Calculated properties

According to DFT-r2SCAN, the (20-23) hexagonal Mg2Cu3Si surface [No. 194] has a surface energy of 1.44 J/m2.